Calculated properties

compound & space group & system & method & remark & result \\
\hline
a single Au adatom at a B step (with a triangular microfacet) of Rh(111) & - & - & PBEsol & - & energy at the step's foot relative to the terrace -0.712 eV \\
reaction Ni(iPr-dad)2(g) + 1/3 Si3H8(g) → NiSi(s) + 2 iPr-dad(g) + 4/3 H2(g) & - & iPr-dad: 1,4-diisopropyl-1,4-diazabutadiene & rev-vdW-DF2 & this method missed its lab check, putting depositions too far uphill & electronic reaction energy -0.43 eV; reaction free energy with each gas at 1 bar (200 °C) -2.06 eV; reaction free energy with each gas at 1 bar (300 °C) -2.37 eV; reaction free energy with each gas at 1 bar (400 °C) -2.68 eV \\
gaseous Co2(CO)8 & - & name: dicobalt octacarbonyl & B2GP-PLYP-D3(BJ)//ωB97X-D3(BJ) & not checked against measurements & anion vertical detachment energy 2.62 eV \\
the reactant complex of the gas-phase oxygen transfer Rh(hfac)(CO) + N2O → RhO(hfac)(CO) + N2 & - & singlet; hfac: hexafluoroacetylacetonate & PW6B95-D3(BJ)//ωB97X-D3(BJ) & not checked against measurements & enthalpy at 298 K relative to the separated reactants -98.9 kJ/mol \\
β-Si$_{3}$N$_{4}$ & P6$_{3}$/m & germanium–carbon defect pair (Ge$_{\mathrm{Si}}$–C$_{\mathrm{Si}}$), charge +1, spin 1/2, about C1 symmetry & r2SCAN on HSE06 geometries & - & net spin on all the C atoms 0.00 electrons; net spin on all the Ge atoms 0.00 electrons; net spin on all the N atoms 0.99 electrons; net spin on all the Si atoms 0.01 electrons \\
amorphous In-Zn oxide (In:Zn = 2:1) & - & O atom (of a hydroxyl; neighbours Zn at 2.02 Å (which has 4 O), Zn at 2.09 Å (4 O), In at 2.33 Å (6 O); H at 0.967 Å; 0.97 Å from the defect) at interstitial H (charge +1; as a hydroxyl; nearest metals Zn at 2.4 Å, Zn at 2.5 Å, Zn at 2.5 Å, In at 2.8 Å and Zn at 2.9 Å) & LAK with a full core hole on r2SCAN geometries & such values missed their lab check; a learned potential made the glass & shift of the onset of the O K-edge absorption (relative to the same atom without the defect) 0.86 eV; shift of the centroid of the O K-edge absorption (relative to the same atom without the defect) 0.77 eV \\
bixbyite In$_{2}$O$_{3}$ & - & nickel in an interstitial position, charge +2, 2 unpaired electrons & PBEsol & - & on-site force constant of Ni (softest direction) 9.7 eV/Å²; on-site force constant of Ni (intermediate direction) 9.9 eV/Å²; on-site force constant of Ni (stiffest direction) 9.9 eV/Å² \\
amorphous In-Ga-Zn-O (In:Ga:Zn = 5:1:6) & - & O atom (neighbours Zn at 1.91 Å (which has 4 O), In at 2.06 Å (5 O), In at 2.16 Å (6 O)), defect-free, quenched sample 7, 1 eV broadening, energy scale calibrated to ZnO's measured peak & r2SCAN with half a core hole & not checked against measurements; a learned potential made the glass & peak cross-section of the O K-edge absorption (1st of 3 peaks) 1.14 Mb; peak cross-section of the O K-edge absorption (2nd of 3 peaks) 0.81 Mb; peak cross-section of the O K-edge absorption (3rd of 3 peaks) 0.94 Mb \\
organosilicate glass (SiCOH) with one methyl group to each Si (modelled as Si22C22O33H66) & - & reaction Si-CH3 + CH3OH → Si-OCH3 + CH4 of one molecule with one Si-CH3 bond, at one 1.86 Å bond picked as typical, with the attacked Si bonded to 2 O and 2 C, and the leaving C to 3 H and 1 Si at angles of 110°, 111° and 112° to the bond & transition-state theory on r2SCAN+rVV10 & not checked against measurements; the glass is a bond-switching model; may be several orders of magnitude too high; no tunnelling or back reaction & log10 of the rate constant in s⁻¹ (once the molecule is beside the bond, 25 °C) -23.4; log10 of the rate per bond in s⁻¹ (in equilibrium with the gas at 1 bar, 25 °C) -27.8 \\
C_O + H near the interface of amorphous HfO$_{2}$ on amorphous In$_{3}$GaZn$_{2}$O$_{8}$ & - & 0.5 Å into the amorphous In3GaZn2O8 from interface 1 & HISS & one site in one model; the defect moves or rebonds away from this site; the passivant doesn't stay bonded at the defect; not checked against measurements & binding energy (positive if bound) relative to a free H atom (Fermi level at the VBM of amorphous In3GaZn2O8) 5.29 eV; binding energy (positive if bound) relative to a free H atom (Fermi level at mid-gap of amorphous In3GaZn2O8) 3.70 eV \\
Pt(111) (clean surface) & - & ordered monolayer of the phosphonic acid C11H26NO3P (R-PO(OH)2 → RPO3H* + ½ H2, R = 11-aminoundecyl), 4.28 molecules per nm², 2 per cell & r2SCAN+rVV10 on rev-vdW-DF2 geometries & this kind of calculation missed its lab check; such changes were mostly too negative & change in work function on coating -2.86 eV \\
rupture of the silicon–oxygen bond of SiF$_{3}$–OB(OH)$_{2}$, a molecular model of borosilicate glass, through H$_{3}$O⁺-mediated acid hydrolysis in water & - & 3 further explicit waters, etchant at 1 mol/L, associative path & ωB97M-V/C-PCM//B3LYP-D4 & this method missed its lab check; probably too high, as the hydronium must stay beside the bond & Gibbs energy of the fourth transition state relative to the separated reactants (Si-O breaks, 25 °C) 70.7 kJ/mol \\
•N≡Ga3 dangling bond with an added F, near the interface of Si$_{3}$N$_{4}$ on polar-face Al$_{0.25}$Ga$_{0.75}$N & - & 1.0 Å into the Al0.25Ga0.75N from interface 2, the N face, (000-1), of Al0.25Ga0.75N against Si3N4 & r²SCAN & one site in one model; the site was built around H, so may be tight; a lower structure may be missing; the passivant doesn't stay bonded at the defect; the defect moves or rebonds away from this site; its depth differs with its charge; not checked against measurements & binding energy (positive if bound) relative to interstitial F 6.0 Å into the Al0.25Ga0.75N (Fermi level at mid-gap of Al0.25Ga0.75N) 1.18 eV; binding energy (positive if bound) relative to interstitial F 6.0 Å into the Al0.25Ga0.75N (Fermi level at the CBM of Al0.25Ga0.75N) 1.05 eV \\
α-Al$_{2}$O$_{3}$ & - & vacancy–hafnium defect pair (Va$_{\mathrm{O}}$–Hf$_{\mathrm{Al}}$), charge 0, spin 1/2, about C1 symmetry, nucleus: Hf with 5 O at 2.02 to 2.34 Å, part of the defect and with the most spin & DD-PBE0 on HSE06 geometries & - & net spin on the atom (in its Voronoi cell) 0.533 electrons \\
amorphous InGaZnO$_{4}$ network & - & reaction Ga-O + NH3 → Ga-NH2 + H-O of one molecule with one Ga-O bond, at one 1.85 Å bond picked for a low product, with the attacked Ga bonded to 5 O, and the leaving O to 1 Ga and 2 In at angles of 97° and 150° to the bond & PBE0-D3(BJ) on r2SCAN+rVV10 geometries & the same calculation in r2SCAN+rVV10 missed its lab check on reaction energies; a learned potential made the glass; other bonds change too; the search is unsure in glasses with a metal; the attacked bond doesn't fully break; includes a lasting rearrangement of the glass & reaction energy (from the free gas and the empty glass, negative if favourable) -0.31 eV \\
carbon interstitial near the interface of nitrided SiO$_{2}$ on polar 4H-SiC surfaces & - & 1.8 Å into the amorphous SiO2 from interface 1, the Si face, (0001), of 4H-SiC against nitrided SiO2, bonded to 1 C + 1 H at charge +2, bonded to 1 C + 2 Si at charge -2 & TASK & one site in one model; a metastable level in HSE06; its rebonding leaves an atom further out short of a bond; the defect moves or rebonds away from this site; not converged with the cell's size; the same calculation in HSE06 missed its lab check & transition level above valence band of 4H-SiC (+2/+1) 0.48 eV \\